Computed values

Calculations on the hafnium oxide HfO2 (Pbca, no. 61) with r2SCAN yield a theoretical smallest direct gap of 4.926 eV. In the lab, HfO2 (phase not stated) shows a smallest direct gap of 5.9 eV.